DFT results

At the r2SCAN+rVV10 level, the SiH2I2/m-ZrO2(-111) adsorption system, fluorinated surface with 18.0 fluorine atoms/nm² (intact molecule, surface coverage 0.75 nm^-2) (remark: the surface is metastable, as it has a lower form) shows a shortest nonbonded I···Zr distance between adsorbate I and surface Zr of 4.00 Å, a largest I-Si bond length change upon adsorption of 0.022 Å and a largest Si-H bond length change upon adsorption of -0.002 Å.